DFT-r2SCAN predicts that LiCuAl$_7$O$_{14}$H$_5$ (R3m, No. 160) has a minimum principal piezoelectric strain coefficient for a field along the polar axis of 3.6 pC/N, a largest shear component of the piezoelectric tensor d$_{ij}$ of 19.3 pC/N and a k²_max (thickness-shear mode) of 14.1 %. DFT-r2SCAN predicts that orthorhombic lanthanum gallate has an E$_{form}$ of -2.97 eV per atom. DFT-r2SCAN gives MgTa2B6 (R-3m) a mass per unit volume of 9.19 g cm⁻³, a signed distance to the hull of all other phases (positive above) of -76 meV per atom, a cohesive energy per atom of 6.72 eV per atom and a density of states at the Fermi energy of 0.08 per eV per atom. DFT-r2SCAN predicts that Pb$_6$ZrO$_8$ (P2$_1$/c, No. 14) has a modulus of rigidity (G) of 16 GPa and a Young's modulus E of 40 GPa. AMSET without the carriers' screening of phonons (r²SCAN's bands fitted to HSE06's, with spin-orbit coupling) predicts that In$_2$SbP (I$\bar{4}$2d, No. 122) has an n-type carrier mobility at 300 K computed with AMSET of 6151 cm² V⁻¹ s⁻¹, an n-type PF_max at 300 K calculated with AMSET of 8.1 μW/(cm K²), an AMSET thermopower at n = 10¹⁹ cm⁻³ and T = 300 K of -47 μV/K, a peak n-type ZT at 300 K with an assumed lattice thermal conductivity of 0.21, an AMSET electron mobility along the second-best axis at 300 K of 5882 cm² V⁻¹ s⁻¹ and an inverse electron lifetime due to polar phonons in the impurity-free crystal at 300 K of 4.7 per ps. r²SCAN+rVV10 gives Ag$_2$HgZn$_2$ (I4mm, No. 107) a mass per unit volume of 11.01 g cm⁻³, a signed distance to the hull of all other phases (positive above) of 57 meV per atom, a cohesive energy per atom of 2.07 eV per atom and a density of states at the Fermi energy of 0.22 per eV per atom. r²SCAN+rVV10 gives rhombohedral AgBiSe2 (R-3m) a bulk modulus B of 66 GPa. DFT-HSE06 gives ZrTeSe2 (P21/m) a calculated E$_g$ (direct) of 0.18 eV and a calculated band gap in the presence of spin-orbit coupling of 0.06 eV. r²SCAN+rVV10 gives Be$_2$AsI (I$\bar{4}$2d, No. 122) a net magnetization of 0.00 Bohr magnetons per atom. DFT-r2SCAN gives Re$_2$OsC (P$\bar{6}$m2, No. 187) a TDDFT reflectance at 58.4 nm of 42.1 %, a TDDFT reflectance at 30.4 nm of 0.99 %, a 1/α at 58.4 nm (TDDFT) of 4.0 nm and a 1/α at 30.4 nm (TDDFT) of 26.5 nm. rev-vdW-DF2 predicts that Sb$_8$Te$_9$ (P$\bar{3}$m1, No. 164) has a mass per unit volume of 6.33 g cm⁻³, a signed distance to the hull of all other phases (positive above) of 1 meV per atom and a density of states at the Fermi energy of 0.02 per eV per atom. r²SCAN+rVV10 gives In7As5S3 (Cm) an E$_{form}$ of -0.46 eV per atom. DFT-r2SCAN gives SrGe2 (I41/amd) (spin-orbit: if heavy) an Allen-Dynes logarithmic average frequency ω$_{ln}$ (r2SCAN, any SOC correction included) of 9.2 meV, a clean-limit λ$_L$ (r2SCAN, SOC-corrected where applicable) of 79 nm, a clean-limit coherence length (r2SCAN, with any SOC correction) of 53 nm, a r2SCAN Fermi-surface spread of the superconducting gap Δ$_k$, including any spin-orbit correction of 34 % and a product λ⟨ω²⟩ of EPC constant and mean square phonon frequency in r2SCAN, with any SOC correction of 148 meV². DFT-r2SCAN predicts that a (112) slab of RhGa$_3$ (Cmcm, No. 63) has a surface energy σ of 1.10 J/m^2. HSE06, on the structure from r²SCAN+U, of the electrons alone, at long wavelengths predicts that Rh$_{11}$VO$_{18}$ (P3, No. 143) has a refraction index of 2.918 and a birefringence magnitude of 0.117. DFT-r2SCAN predicts that RbIrTaO6 (Imm2) (temperature: 300) (remark: without scattering by spins) has a κ$_L$ along the highest-κ direction at 300 K (r2SCAN, BTE) of 1.83 W/(m K), an average lattice thermal conductivity κ$_L$ at 300 K without isotope scattering (Boltzmann transport equation, r2SCAN) of 1.71 W/(m K), a κ$_L$ along a at 300 K (BTE, r2SCAN) of 1.69 W/(m K), a lattice thermal conductivity along the b axis at 300 K (BTE, r2SCAN) of 1.72 W/(m K) and a c-axis lattice thermal conductivity at 300 K from the Boltzmann transport equation with r2SCAN of 1.82 W/(m K). DFT-r2SCAN predicts that a (211) slab of Ta$_6$PtAl (Pm$\bar{3}$, No. 200) has a work function Φ of 4.10 eV. r²SCAN, for the best-conducting or the mean polarisation gives Li$_2$CrTi$_9$N$_{12}$ (Cmmm, No. 65) (wavelength: 633, thickness: 10) (remark: above a zero of ε1 at 1.65 eV that is too damped to count) an energy of the first plasmon for the polarisation of highest conductivity or averaged over polarisations of 12.36 eV. the bands' velocities (r²SCAN, with PBEsol's spin-orbit correction) gives Rb$_3$Au$_3$Zn$_4$ (P$\bar{3}$m1, No. 164) (spin-orbit: if heavy) a bare plasma frequency from the r2SCAN functional, after any correction for spin-orbit effects of 4.38 eV. r²SCAN+U gives CsNiO$_2$ (P6/mmm, No. 191) an E$_{form}$ of -1.13 eV per atom. DFT-r2SCAN predicts that Pt$_5$AsSe$_3$ (P2$_1$, No. 4) has a calculated band gap E$_g$ of 0.00 eV. DFT-r2SCAN predicts that Sc$_2$C$_3$ (I$\bar{4}$3d, No. 220) has a width of the photon-energy range with indefinite permittivity of 0.00 eV, a CIE 1976 a,b chroma of 10, a L* of 78, a CIELAB red–green component of 2, a CIELAB yellow-blue coordinate b* of 10 and a smallest principal value of ħω_p of 1.50 eV. DFT-r2SCAN gives TiTaRu4AlSi (R3m) (temperature: 300) (remark: without scattering by electrons) a κ$_L$ along the highest-κ direction at 300 K (r2SCAN, BTE) of 16.82 W/(m K), an average lattice thermal conductivity κ$_L$ at 300 K without isotope scattering (Boltzmann transport equation, r2SCAN) of 17.20 W/(m K), a κ$_L$ along a at 300 K (BTE, r2SCAN) of 16.82 W/(m K), a lattice thermal conductivity along the b axis at 300 K (BTE, r2SCAN) of 16.82 W/(m K) and a c-axis lattice thermal conductivity at 300 K from the Boltzmann transport equation with r2SCAN of 13.09 W/(m K). DFT-HSE06 gives SrCd$_3$O$_4$ (R$\bar{3}$m, No. 166) a calculated band gap E$_g$ of 1.82 eV.